When interstitial Rh in beta-Si3N4 (space group P63/m) (charge +1, spin 1, about S6 symmetry, nucleus: Si with 4 N at 1.71 to 1.76 Å, 2.81 Å from the atom with the most spin, mean of 6 alike) is calculated with DD-PBE0 on HSE06 geometries, the net unpaired spin inside the atomic Voronoi polyhedron is -0.003 electrons.
We ran rev-vdW-DF2 on the band of the N-C stretch of CH2 bonded to C and N (mixed with the N-C stretch of CH3 bonded to N; 2 modes per cell) at the reacting site after the step N-H* + Hf(NEtMe)4 → N-Hf(NEtMe)3* + HNEtMe on α-cristobalite SiO2(101) with 4.9 NH2 per nm² (1.6 nm² cell) (remark: not checked against measurements; one of several forms of this termination; the product may have lower forms) and found that its IR intensity per cell with the field normal to the surface is 34 km/mol.
When a gallium-on-magnesium substitution (GaMg) in magnesium oxide (space group #225) (charge 0, spin 1/2, about Oh symmetry, nucleus: Ga with 6 O at 2.16 to 2.19 Å, part of the defect and with the most spin) is calculated with r2SCAN on HSE06 geometries (remark: this charge is never the stable one), the CQ(⁶⁹Ga) is 0.00 MHz and the net unpaired spin inside the atomic Voronoi polyhedron is 0.375 electrons.
When a free-standing (110) slab of tetragonal (P42/nmc) ZrO2 with 2 cation layers (indices referred to a 3.6 × 3.6 × 5.2 Å cell, in-plane lattice parameters optimized, as-cut areas used, clean surfaces) is calculated with HSE06 on r2SCAN+rVV10 geometries (remark: not checked against measurements; the film left that phase as it relaxed, and what it became depends on the search), the surface excess energy per unit area relative to the parent crystal, averaged over both sides is 0.571 J/m^2, the total energy relative to the bulk m-phase (P21/c) is 566.4 meV per cation and the size of the vacuum-level shift from one face to the other is 0.00 eV.
We ran ωB97X-D3(BJ) on gaseous TePh2⁺ (doublet, cation of: diphenyltellurium) and found that its distance from the tellurium centre to a ligand carbon atom is 2.050 Å and its carbon–tellurium–carbon angle is 101 deg.
We ran harmonic transition-state theory on optB88-vdW//rev-vdW-DF2 on the SiCl2SiCl3–Cl bond-breaking step Si2Cl6* → SiCl2SiCl3* + Cl* on Si-terminated Mo3Si(110) with 3.0 PF3 nm⁻² preadsorbed (slab cell with a surface area of 1.35 nm²) (remark: the same calculation in rev-vdW-DF2 missed its lab check on clean surfaces' barriers; the layer rearranges into a higher form than its reference, and a lower one may exist; may be too fast, as any rise to the separated fragments isn't counted) and found that its lg(k_fwd/s⁻¹) at 200 °C is 7.2, its lg(k_fwd/s⁻¹) at 300 °C is 8.0 and its lg(k_fwd/s⁻¹) at 400 °C is 8.5.
When polar orthorhombic Hf0.5Zr0.5O2 (space group 29) with cation-site Sr at 3.12% and compensating O vacancies on 1.56% of the O sublattice ((001) film, +2% biaxial strain, one Zr16Hf15SrO63 SQS) is calculated with r2SCAN+rVV10, the mean of the two in-plane normal stresses (positive in tension) is 7.9 GPa.
We ran PBEsol on r2SCAN+rVV10 geometries on a ferroelectric o-phase (Pca21) ZrO2 (111) layer between two grounded Ru (0001) contacts (abrupt-interface single-domain slab with 10 cation planes, film lattice imposed in plane on hcp Ru, zero of polarization at cubic fluorite) (remark: the same calculation in r2SCAN+rVV10 missed its lab check; includes any change in the interface's bonding) and found that its n-type Schottky barrier for P away from the electrode relative to P toward it is -0.22 eV.
We ran r2SCAN+rVV10//rev-vdW-DF2 on the reaction HI* → H* + I* on Al/Rh-terminated RhAl(110) precovered with 4.9 I per nm² (slab cell with a surface area of 1.01 nm²) (remark: the same calculation in rev-vdW-DF2 missed its lab check on clean surfaces' barriers; an adsorbed state may be short-lived; a lower path, on which other bonds change too, may exist) and found that its reaction barrier measured from the adsorbed reactant is 0.40 eV.
We ran DFT-HSE06 on an yttrium–gallium defect pair (YHf–GaHf) in ordered Hf0.5Zr0.5O2 (space group #7) (polar orthorhombic phase, Hf and Zr in alternate (001) planes, charge -1, spin 1/2, about C1 symmetry, nucleus: O with 1 Zr at 2.06 Å, 1 Hf at 2.10 Å and 1 Y at 2.15 Å, 2.92 Å from the atom with the most spin) (remark: a lower, rearranged state exists) and found that its p-orbital spin population in the atom's PAW sphere is 0.018 electrons.
When migration of the osmium interstitial in divanadium nitride (space group #162) is calculated with RPBE on r2SCAN geometries (remark: not checked against measurements), the migration energy in the (001) plane is 2.25 eV, the activation energy for migration in three dimensions is 2.93 eV and the dissolution energy of Os at the rate-limiting saddle point (reference: bulk osmium) is 7.45 eV.
We ran ωB97X-D3(BJ) on the homogeneous gas reaction in which ReCl5 and BH3 swap ligands to yield ReHCl4 and BH2Cl and found that its newly formed Re–H bond distance in product 1 is 1.63 Å, its Mayer bond order (MBO) of the newly formed Re–H bond in the first product is 0.94 and its Hirshfeld atomic charge of rhenium in product 1 is 0.43 e.
We ran PBEsol on r2SCAN+rVV10 geometries on anatase-phase TiO2 with 1 Ti replaced by V and 1 O replaced by N in a cell of 16 formula units (lowest-energy configuration found, zero stress, space group Pm, axes of the ideal anatase cell with a ≤ b) (remark: not checked against measurements) and found that its a-axis Born effective charge averaged over the Ti atoms is 6.60 e, its bb component of the Born effective charge tensor averaged over Ti sites is 6.39 e, its avg. Ti Born effective charge (BEC, cc component) is 5.77 e, its a-axis Born effective charge averaged over the V atoms is 5.98 e, its bb component of the Born effective charge tensor averaged over V sites is 5.25 e and its avg. V Born effective charge (BEC, cc component) is 5.11 e.
We ran DFT-r2SCAN on an O atom (of a hydroxyl; neighbours Ga at 1.88 Å (which has 4 O), Ga at 1.89 Å (4 O); H at 0.998 Å; 1.0 Å from the defect) at an O vacancy holding two H (charge +2; as one H on metal and a hydroxyl; the missing O was bonded to 2 Ga and 2 Zn; nearest metals Ga at 1.9 Å, Zn at 1.9 Å, Ga at 2.4 Å, Zn at 2.5 Å and Zn at 3.3 Å) in gallium zinc oxide (amorphous, 2 Ga per 1 Zn) (remark: not checked against measurements; a learned potential made the glass; without the cell's charged background, about 0.2 eV higher per unit of positive charge; with the core hole its sign may differ) and found that its initial-state O 1s binding energy relative to the average for oxygen in the defect-free film is 1.26 eV and its O 1s BE shift (initial state only, same atom, defective minus pristine) is 0.76 eV.
We ran DFT-r2SCAN on a nitrogen–phosphorus defect pair (N_i–P_Si) in 4H-silicon carbide (lowest formation energy configuration for each q) (remark: the pair may not be bound; not checked against measurements) and found that its relaxation volume in charge state +2 with the Fermi level at the valence band maximum is 8.5 Å3, its relaxation volume ΔV_rel of the +2 charge state, Fermi energy at the conduction band edge is 9.2 Å3, its ∂E^f/∂ε_biax, (001) plane, tensile ε > 0, q = +2, EF = VBM is -312 meV/%, its strain derivative of the defect formation energy for uniaxial stress along [100] (tensile strain positive), charge state +2, EF at the VBM, minimum over defect orientations is -194 meV/% and its maximum strain derivative of the defect formation energy over orientations, uniaxial tension along [100], charge state +2, Fermi level at the VBM is -30 meV/%.
When sulfur migration along a Σ5 [001](310) symmetric tilt grain boundary of bcc-Mo is calculated with DFT-PBEsol (remark: the same calculation in r2SCAN missed its lab check), the Em(S_i) along [001], interstitial or interstitialcy is 1.23 eV and the Em(S_i) along [1-30], interstitial or interstitialcy is 1.23 eV.